Q: What does rev-vdW-DF2//r2SCAN+rVV10 give for the reaction Zn(C2H5)2(g) → ZnC2H5* + C2H5* (dissociative adsorption; ZnC2H5 goes to the P atom and C2H5 to the Ga atom) at the two atoms of one dimer (bare Ga and bare P) on clean GaP(001)-(2×4) mixed-dimer reconstruction (in-plane supercell area of 2.36 nm²) (remark: not checked against measurements)?
A: The adsorption energy before reaction (negative if bound) is -0.61 eV and the reaction energy (from the separated reactants to the product) is -1.42 eV.

Q: What does rev-vdW-DF2//r2SCAN+rVV10 give for the reaction O-GaEt2* + N2O → O-GaEt(OEt)* + N2 (oxidant's insertion; following O-H* + GaEt3 → O-GaEt2* + C2H6; the grafted Ga is bonded to one O and one OH of the surface) on α-cristobalite SiO2(101) with a single-silanol surface concentration of 4.9 × 10¹⁴ cm⁻² (in-plane supercell area of 1.63 nm²) (remark: not checked against measurements)?
A: The adsorption energy before reaction (negative if bound) is -0.20 eV, the reaction energy (from the separated reactants to the separated products) is -2.97 eV, the reaction energy (from the separated reactants to the adsorbed products, before desorption) is -3.09 eV and the desorption energy of the gaseous product is 0.13 eV.

Task: estimate the RPBE//r2SCAN+rVV10 result for the ligand transfer F* + AlCl(CH3)2 → CH3* + AlFCl(CH3), which hands CH3 to a top In atom (originally bonded to 3 O and 3 F; already with 2 CH3 in place of as many F; already 2.7 Å from its original site) on fluorinated (111) surface of cubic bixbyite In2O3, 3.4 F atoms/nm² (surface area of 1.78 nm² per cell) (remark: not checked against measurements; the reagent may bind far more strongly at the surface's O).
Answer: adsorption energy before reaction (negative if bound) -1.22 eV

Task: estimate the ωB97M-V//r2SCAN+rVV10 with a CCSD(T) cluster correction result for the reaction H(g) + SiH3* → SiH2* + H2(g) (abstraction by a radical) at a surface C atom on otherwise H-covered diamond(001)-2×1 (a neighbouring C bears H, 1.01 nm² cell) (remark: not checked against measurements).
Answer: adsorption energy before reaction (negative if bound) 0.02 eV, reaction energy (from the separated reactants to the separated products) -0.58 eV, reaction energy (from the separated reactants to the adsorbed products, before desorption) -0.64 eV and desorption energy of the gaseous product 0.06 eV

Q: What does RPBE//r2SCAN+rVV10 give for the reaction NH3(g) + CH3* → NH2* + CH4(g) (exchange with a surface group; the molecule's H atom bonds to the surface group's C atom, and the rest of the molecule stays on the surface) at a surface Ga atom on otherwise clean GaN(10-10), with one Sc atom in the nearest like top site that isn't bonded to the site (a neighbouring N bears H, 1.32 nm² cell) (remark: not checked against measurements)?
A: The adsorption energy before reaction (negative if bound) is -0.95 eV, the reaction energy (from the separated reactants to the separated products) is -1.05 eV, the reaction energy (from the separated reactants to the adsorbed products, before desorption) is -1.00 eV and the desorption energy of the gaseous product is -0.05 eV.

Task: estimate the rev-vdW-DF2//r2SCAN+rVV10 result for the ligand transfer O* + BBr3 → O-BBr2* + Br*, which hands Br to a top Al atom (originally bonded to 3 O) on bare amorphous Al2O3 surface (surface area of 1.11 nm² per cell) (remark: not checked against measurements; one patch of a glass that a learned potential made).
Answer: adsorption energy before reaction (negative if bound) -2.12 eV and reaction energy (from the separated reactants to the product) -2.74 eV

Q: What does rev-vdW-DF2//r2SCAN+rVV10 give for the etch step O2(g) → 2 O (each on 1 Ti) (O2 breaking its O-O bond) on bare TiN(100) (1.16 nm² cell) (remark: not checked against measurements)?
A: The adsorption energy before reaction (negative if bound) is -3.04 eV and the reaction energy (from the separated reactants to the product) is -5.68 eV.

Q: What does HSE06-D3(BJ)//r2SCAN+rVV10 give for the reaction AsH2C(CH3)3(g) + CH3* → AsHC(CH3)3* + CH4(g) (exchange with a surface group; the molecule's H atom bonds to the surface group's C atom, and the rest of the molecule stays on the surface) at a surface In atom on otherwise clean InP(110) (a neighbouring P bears H, 1.47 nm² cell) (remark: not checked against measurements)?
A: The adsorption energy before reaction (negative if bound) is -1.32 eV, the reaction energy (from the separated reactants to the separated products) is -1.28 eV, the reaction energy (from the separated reactants to the adsorbed products, before desorption) is -1.56 eV and the desorption energy of the gaseous product is 0.28 eV.

Q: What does ωB97M-V//r2SCAN+rVV10 give for the ligand transfer F* + SiBr4 → Br* + SiFBr3, which hands Br to a top Mg atom (originally bonded to 5 F) on MgF2 (110) surface (surface area of 1.58 nm² per cell) (remark: not checked against measurements)?
A: The adsorption energy before reaction (negative if bound) is -0.76 eV and the reaction energy (from the separated reactants to the adsorbed products, before desorption) is -0.64 eV.

Task: estimate the rev-vdW-DF2//r2SCAN+rVV10 result for the reaction O-H* + Ti(OiPr)4 → O-Ti(OiPr)3* + iPrOH (first ligand exchange) on monoclinic ZrO2(-111) with a hydroxylated surface: terminal OH 2.3 nm⁻², bridging OH 2.3 nm⁻², H2O 2.3 nm⁻² (A = 1.33 nm² per surface cell) (remark: not checked against measurements).
Answer: adsorption energy before reaction (negative if bound) -2.03 eV, reaction energy (from the separated reactants to the separated products) -0.74 eV, reaction energy (from the separated reactants to the separated products, at the best site found) -1.80 eV, reaction energy (from the separated reactants to the adsorbed products, before desorption) -1.45 eV and desorption energy of the gaseous product 0.71 eV

Task: estimate the rev-vdW-DF2//r2SCAN+rVV10 result for the ligand transfer F* + SOCl2 → Cl* + SOFCl, which hands Cl to a top Al atom (originally bonded to 5 F) on α-AlF3(01-12) at the pentacoordinated surface site (surface area of 1.92 nm² per cell) (remark: not checked against measurements).
Answer: adsorption energy before reaction (negative if bound) -1.25 eV and reaction energy (from the separated reactants to the adsorbed products, before desorption) 0.08 eV

Task: estimate the ωB97M-V//r2SCAN+rVV10 result for the reaction OH* + H2S → SH* + H2O (surface group's replacement) on OH-terminated anatase TiO2(001) with 4.7 terminal OH groups per nm² (A = 1.28 nm² per surface cell) (remark: not checked against measurements).
Answer: adsorption energy before reaction (negative if bound) -0.39 eV, reaction energy (from the separated reactants to the separated products) 0.68 eV, reaction energy (from the separated reactants to the separated products, at the best site found) 0.52 eV, reaction energy (from the separated reactants to the adsorbed products, before desorption) 0.07 eV and desorption energy of the gaseous product 0.61 eV

Q: What does HSE06-D3(BJ)//r2SCAN+rVV10 with a ωB97M-V cluster correction give for the reaction SiH2(g) + Cl* → SiH2Cl* (insertion in a surface bond) at a surface Ge atom on Cl-passivated Ge(001)-(2×1) (A = 2.56 nm² per surface cell) (remark: not checked against measurements; a structure isn't fully relaxed)?
A: The adsorption energy before reaction (negative if bound) is -0.93 eV.

Q: What does rev-vdW-DF2//r2SCAN+rVV10 give for the reaction O-H* + Si2Cl6 → O-Si(SiCl3)Cl2* + HCl (first ligand exchange; SiCl3 = trichlorosilyl) on amorphous HfO2 surface with 6.7 OH groups per square nanometer (in-plane supercell area of 1.19 nm²) (remark: not checked against measurements; one patch of a glass that a learned potential made)?
A: The adsorption energy before reaction (negative if bound) is -1.49 eV and the reaction energy (from the separated reactants to the separated products, at the best site found) is -0.95 eV.

Q: What does HSE06-D3(BJ)//r2SCAN+rVV10 give for the reaction Si-H* + AlCl3 → Si-Cl* + AlHCl2 (ligand's swap with surface hydrogen) on Si(100)-(2×1):H (one H per dimer atom) (in-plane supercell area of 1.18 nm²) (remark: not checked against measurements)?
A: The adsorption energy before reaction (negative if bound) is -0.92 eV, the reaction energy (from the separated reactants to the separated products) is 0.51 eV, the reaction energy (from the separated reactants to the adsorbed products, before desorption) is -0.49 eV and the desorption energy of the gaseous product is 1.00 eV.

Q: What does ωB97M-V//r2SCAN+rVV10 give for the ligand transfer F* + Sn(CH3)4 → CH3* + SnF(CH3)3, which hands CH3 to a top Li atom (originally bonded to 5 F) on LiF(100) (1.18 nm² cell) (remark: not checked against measurements)?
A: The adsorption energy before reaction (negative if bound) is -0.36 eV, the reaction energy (from the separated reactants to the separated products) is 2.48 eV, the reaction energy (from the separated reactants to the adsorbed products, before desorption) is 2.00 eV and the desorption energy of the gaseous product is 0.48 eV.

Task: estimate the RPBE//r2SCAN+rVV10 result for the reaction AlCl3(g) + H* → AlCl2* + HCl(g) (exchange with a surface group; the molecule's Cl atom bonds to the surface group's H atom, and the rest of the molecule stays on the surface) at a surface N atom on H/InN(000-1) (75% H coverage of the top-layer atoms, lateral cell area 1.30 nm²) (remark: not checked against measurements).
Answer: adsorption energy before reaction (negative if bound) -2.40 eV, reaction energy (from the separated reactants to the separated products) 0.11 eV, reaction energy (from the separated reactants to the adsorbed products, before desorption) 0.07 eV and desorption energy of the gaseous product 0.04 eV

Q: What does rev-vdW-DF2//r2SCAN+rVV10 give for the reaction AlMe3 → AlMe2* + Me* (dissociative adsorption) on GaAs(110) surface without adsorbates (A = 1.35 nm² per surface cell) (remark: not checked against measurements)?
A: The adsorption energy before reaction (negative if bound) is -0.95 eV, the reaction energy (from the separated reactants to the product) is -1.05 eV and the reaction energy (from the separated reactants to the product, at the best site found) is -1.13 eV.

Task: estimate the rev-vdW-DF2//r2SCAN+rVV10 result for the reaction NH3(g) + H* → NH2* + H2(g) (exchange with a surface group; the two bonds swap partners) at a surface Si atom on hydrogen-terminated 4H-SiC(11-20) surface (in-plane supercell area of 1.07 nm²) (remark: not checked against measurements).
Answer: adsorption energy before reaction (negative if bound) -0.18 eV, reaction energy (from the separated reactants to the separated products) -0.38 eV, reaction energy (from the separated reactants to the adsorbed products, before desorption) -0.44 eV and desorption energy of the gaseous product 0.06 eV

Task: estimate the RPBE//r2SCAN+rVV10 result for the ligand transfer F* + HI → I* + HF, which hands I to a top Ga atom (originally bonded to 5 F) on fivefold-coordinated site on GaF3(01-12) (surface area of 2.01 nm² per cell) (remark: not checked against measurements).
Answer: adsorption energy before reaction (negative if bound) -0.17 eV, reaction energy (from the separated reactants to the adsorbed products, before desorption) 0.52 eV and reaction energy (from the separated reactants to the separated products, in the surface's lowest form found) -0.06 eV

Task: estimate the RPBE//r2SCAN+rVV10 result for the ligand transfer O* + CF4 → O-CF3* + F*, which hands F to a top Sn atom (originally bonded to 5 O) on bare rutile-phase SnO2(110) slab (surface area of 1.29 nm² per cell) (remark: not checked against measurements; sensitive to the slab's thickness).
Answer: adsorption energy before reaction (negative if bound) 0.23 eV and reaction energy (from the separated reactants to the product) -0.90 eV

Task: estimate the ωB97M-V//r2SCAN+rVV10 result for the ligand transfer Cl* + HI → I* + HCl, which hands I to a top La atom (originally bonded to 8 Cl) on LaCl3 (10-10) surface (surface area of 1.96 nm² per cell) (remark: not checked against measurements).
Answer: adsorption energy before reaction (negative if bound) -0.49 eV, reaction energy (from the separated reactants to the separated products) 0.14 eV, reaction energy (from the separated reactants to the adsorbed products, before desorption) -0.25 eV, desorption energy of the gaseous product 0.39 eV and reaction energy (from the separated reactants to the separated products, in the surface's lowest form found) -0.06 eV

Q: What does HSE06-D3(BJ)//r2SCAN+rVV10 with a ωB97M-V cluster correction give for the reaction N-H* + Ta(OEt)5 → N-Ta(OEt)4* + EtOH (first ligand exchange) on β-Si3N4(0001) with 6.0 NH2 and 6.0 NH per nm² (1.50 nm² cell) (remark: not checked against measurements)?
A: The adsorption energy before reaction (negative if bound) is -1.54 eV, the reaction energy (from the separated reactants to the separated products) is -0.36 eV, the reaction energy (from the separated reactants to the adsorbed products, before desorption) is -0.92 eV and the desorption energy of the gaseous product is 0.56 eV.

Q: What does r2SCAN+rVV10 give for the reaction O-H* + Ti(OiPr)4 → O-Ti(OiPr)3* + iPrOH (first ligand exchange) on hydroxylated β-Ga2O3(010) surface (5.8 terminal OH nm⁻², 5.8 bridging OH nm⁻²) (A = 1.37 nm² per surface cell) (remark: not checked against measurements)?
A: The adsorption energy before reaction (negative if bound) is -1.95 eV, the reaction energy (from the separated reactants to the separated products) is -0.50 eV, the reaction energy (from the separated reactants to the separated products, at the best site found) is -1.95 eV, the reaction energy (from the separated reactants to the adsorbed products, before desorption) is -1.95 eV and the desorption energy of the gaseous product is 1.46 eV.

Q: What does ωB97M-V//r2SCAN+rVV10 give for the reaction GeH4(g) → GeH3* + H* (dissociative adsorption; GeH3 goes to the In atom and H to the As atom) at two bonded surface atoms (bare In and bare As) on clean InAs(110) surface (A = 1.57 nm² per surface cell) (remark: not checked against measurements)?
A: The adsorption energy before reaction (negative if bound) is -0.37 eV, the reaction energy (from the separated reactants to the product) is -0.21 eV and the reaction energy (from the separated reactants to the product, at the best site found) is -0.57 eV.

Task: estimate the rev-vdW-DF2//r2SCAN+rVV10 result for the ligand transfer F* + GeCl4 → Cl* + GeFCl3, which hands Cl to a top La atom (originally bonded to 9 F) on LaF3(0001) (1.33 nm² cell) (remark: not checked against measurements; other bonds change too).
Answer: adsorption energy before reaction (negative if bound) -0.48 eV, reaction energy (from the separated reactants to the separated products) 0.01 eV, reaction energy (from the separated reactants to the adsorbed products, before desorption) -0.68 eV and desorption energy of the gaseous product 0.69 eV

Q: What does rev-vdW-DF2//r2SCAN+rVV10 give for the reaction NH2N(CH3)2(g) → NH2* + N(CH3)2* (dissociative adsorption; NH2 goes to the N rest atom and N(CH3)2 to the Al adatom) at an adatom and the nearest rest atom (bare Al and bare N) on clean AlN(000-1)-2×2 with Al adatoms (1.00 nm² cell) (remark: not checked against measurements)?
A: The adsorption energy before reaction (negative if bound) is -2.25 eV.

Task: estimate the HSE06-D3(BJ)//r2SCAN+rVV10 result for the reaction N2H4(g) + C2H5* → N2H3* + C2H6(g) (exchange with a surface group; the molecule's H atom bonds to the surface group's C atom, and the rest of the molecule stays on the surface) at a surface Ga atom on otherwise clean (11-20)-oriented GaN surface (co-adsorbed H on an adjacent N, slab supercell with 1.14 nm² surface area per side) (remark: not checked against measurements).
Answer: adsorption energy before reaction (negative if bound) -2.06 eV, reaction energy (from the separated reactants to the separated products) -0.43 eV, reaction energy (from the separated reactants to the separated products, at the best site found) -1.15 eV, reaction energy (from the separated reactants to the adsorbed products, before desorption) -0.86 eV and desorption energy of the gaseous product 0.43 eV

Q: What does RPBE//r2SCAN+rVV10 give for the ligand transfer F* + SiBr4 → Br* + SiFBr3, which hands Br to a top Hf atom (originally bonded to 6 F) on HfF4 (100) surface (surface area of 1.52 nm² per cell) (remark: not checked against measurements)?
A: The adsorption energy before reaction (negative if bound) is 0.69 eV, the reaction energy (from the separated reactants to the adsorbed products, before desorption) is 0.69 eV and the reaction energy (from the separated reactants to the separated products, in the surface's lowest form found) is -0.06 eV.

Q: What does r2SCAN+rVV10 give for the etch step CH3Cl(g) → CH3 (on 1 Al) + Cl (on 1 Al) (CH3Cl breaking its C-Cl bond) on bare Al(111) (1.10 nm² cell) (remark: not checked against measurements)?
A: The adsorption energy before reaction (negative if bound) is -0.26 eV and the reaction energy (from the separated reactants to the product) is -1.74 eV.

Task: estimate the ωB97M-V//r2SCAN+rVV10 result for the ligand transfer F* + BCl3 → Cl* + BFCl2, which hands Cl to a top Ba atom (originally bonded to 7 F) on BaF2 (111) surface (surface area of 1.48 nm² per cell) (remark: not checked against measurements).
Answer: adsorption energy before reaction (negative if bound) -1.72 eV, reaction energy (from the separated reactants to the separated products) -0.94 eV, reaction energy (from the separated reactants to the adsorbed products, before desorption) -1.29 eV and desorption energy of the gaseous product 0.35 eV

Q: What does ωB97M-V//r2SCAN+rVV10 give for the reaction Si-H* + AlCl3 → Si-AlCl2* + HCl (ligand exchange on a hydrogen-ended surface) on (2×1)-reconstructed Si0.5Ge0.5(100) surface with each dimer atom capped by a single hydrogen atom (A = 1.22 nm² per surface cell) (remark: not checked against measurements; one random arrangement of the alloy)?
A: The adsorption energy before reaction (negative if bound) is -0.83 eV, the reaction energy (from the separated reactants to the separated products) is 0.96 eV, the reaction energy (from the separated reactants to the adsorbed products, before desorption) is 0.58 eV and the desorption energy of the gaseous product is 0.38 eV.